Computed values

AuPtLaCa [Amm2] / r2SCAN meta-GGA / per-atom electron population of the occupied La(5d) states 2.3 / barycentre of the filled part of the La 5d band referenced to the Fermi energy -2.66 eV / per-atom electron population of the occupied La(4f) states 0.2 / barycentre of the filled part of the La 4f band referenced to the Fermi energy -2.40 eV / per-atom electron population of the occupied Pt(5d) states 9.1 / barycentre of the filled part of the Pt 5d band referenced to the Fermi energy -3.15 eV
GaMnHf [P6_3/mmc] / r2SCAN meta-GGA / per-atom electron population of the occupied Ga(4p) states 2.7 / barycentre of the filled part of the Ga 4p band referenced to the Fermi energy -2.84 eV
Y2TaIr4Ga3 [P-4m2] / r2SCAN meta-GGA / colour parameter L* 74 / a* (CIELAB colour) 3 / CIE b* -3 / CIELAB chroma C* 4
Bi3Ag [Imm2] / r2SCAN+rVV10 / imaginary part of the dielectric constant due to interband transitions at 0.5 eV 82 / imaginary part of the dielectric constant due to interband transitions at 0.75 eV 69 / imaginary part of the dielectric constant due to interband transitions at 1 eV 57 / imaginary part of the dielectric constant due to interband transitions at 1.25 eV 48 / imaginary part of the dielectric constant due to interband transitions at 1.5 eV 29 / imaginary part of the dielectric constant due to interband transitions at 2 eV 23
Ni13Eu3B2 [P6/mmm] / r2SCAN meta-GGA / bulk modulus K 146 GPa
Sr5Si3F [I4/mcm] / r2SCAN meta-GGA / distance between nearest silicon atoms 2.40 angstrom / closest Sr–F contact distance 2.48 angstrom / closest Sr–Si contact distance 3.27 angstrom
Ga3PdSr2 [Pmm2] / r2SCAN meta-GGA / imaginary part of the dielectric constant due to interband transitions at 3 eV 7.8 / imaginary part of the dielectric constant due to interband transitions at 5 eV 4.8
La2YRhPd2Sn3 [Amm2] / r2SCAN meta-GGA / EFG tensor eigenvalue Vzz for Rh 2.94 ×10²¹ V/m² / EFG asymmetry (Rh) 0.51 / EFG tensor eigenvalue Vzz for Pd 18.3 ×10²¹ V/m² / EFG asymmetry (Pd) 0.01 / magnitude of CQ(Pd) 293 MHz / highest Pd NQR frequency 87.8 MHz
Ga2CaSrSi2 [P6_3/mmc] / r2SCAN meta-GGA / elastic stiffness C11 141 GPa / elastic stiffness C12 40.2 GPa / elastic stiffness C13 28.1 GPa / elastic stiffness C33 69.1 GPa / elastic stiffness C44 45.2 GPa
AmSeS [P21/c] / r2SCAN meta-GGA / N(EF) including spin-orbit coupling 1.11 per eV per atom
C13H19NO3 [P-1] / r2SCAN+rVV10 / n-type DOS effective mass 4.2 m_e / CB effective density of states at room temperature 2.2e+20 per cm³ / energy separation to the next conduction band 0.03 eV / effective mass (holes) 10 m_e / DOS effective mass m*_DOS (holes) 9.9 m_e / effective valence band density of states (300 K) 7.8e+20 per cm³
PuPa3K3Se8 [R-3m] / r2SCAN+rVV10 / Pa-6d N(EF) per eV per Pa atom 0.56 / Pa-5f N(EF) per eV per Pa atom 1.31 / Pu-6d N(EF) per eV per Pu atom 0.27 / Pu-5f N(EF) per eV per Pu atom 1.19 / Se-4p N(EF) per eV per Se atom 0.056
InSr2Se4 [P-1] / r2SCAN + spin-orbit coupling / valence-band spin splitting 0.00 meV / spin-splitting parameter α of the valence band 0.00 eV Å / spin-splitting energy ΔE (CB) 0.00 meV / SOC-induced spin-splitting parameter α (conduction band) 0.00 eV Å
SnAgGd3S7 [P6_3], gadolinium-155 Mössbauer spectra / r2SCAN meta-GGA / δ(Gd) relative to the SmPd3 source 0.58 mm/s / quadrupole coupling eQV_zz at the Gd site -4.04 mm/s / EFG tensor eigenvalue Vzz for Gd -9.17 ×10²¹ V/m² / EFG asymmetry (Gd) 0.22
Zr2MnGe2 [P4/mbm] / r2SCAN meta-GGA / Zr local moment -0.22 Bohr magnetons / Mn local moment 3.60 Bohr magnetons
Eu2Ni2Al3 [C2/m] / r2SCAN meta-GGA / EFG tensor eigenvalue Vzz for Eu -19.1 ×10²¹ V/m² / EFG asymmetry (Eu) 0.72 / magnitude of CQ(Eu) 417 MHz / highest Eu NQR frequency 116 MHz / EFG tensor eigenvalue Vzz for Ni 3.17 ×10²¹ V/m² / EFG asymmetry (Ni) 0.60
WBaS4 [P2_1/c] / r2SCAN+rVV10 / conduction-band effective mass 1.90 m_e
Rh7Mg4Sb6 [Im-3m] / r2SCAN meta-GGA / colour parameter L* 79 / a* (CIELAB colour) -1 / CIE b* 3 / CIELAB chroma C* 3
PtRhFeNb [Pmmm] / r2SCAN meta-GGA / imaginary part of the dielectric constant due to interband transitions at 3 eV 28 / imaginary part of the dielectric constant due to interband transitions at 5 eV 8.5
C14H15O22S4Sc3 [P-1] / r2SCAN+rVV10 shifted to the HSE06 gap / refractive index n (λ → ∞) 1.74 / optical dielectric constant 3.04 / RI at 589 nm 1.78 / long-wavelength Δn 0.230 / birefringence at 589 nm 0.262 / Abbe number (νd) 28
Ba2VO4 [Pnma] / r2SCAN+U / n-type DOS effective mass 4.6 m_e / CB effective density of states at room temperature 2.5e+20 per cm³ / energy offset of the next same-spin conduction band 0.00 eV / exchange splitting between the conduction band minima of the two spin channels 0.59 eV / effective mass (holes) 17 m_e / DOS effective mass m*_DOS (holes) 14 m_e
Fr3Ni2F7 [I4/mmm] / r2SCAN+U / n-type DOS effective mass 8.7 m_e / CB effective density of states at room temperature 6.4e+20 per cm³ / energy offset of the next same-spin conduction band 0.00 eV / effective mass (holes) 3.9 m_e / DOS effective mass m*_DOS (holes) 6.8 m_e / effective valence band density of states (300 K) 4.4e+20 per cm³
Mn3BaO6 [C2/m] / r2SCAN+U / average Ba Bader charge 1.59 e / average Mn Bader charge 1.86 e / average O Bader charge -1.19 e
Rh6BSb2 [C2/m] / r2SCAN meta-GGA / E_f -0.4 eV per atom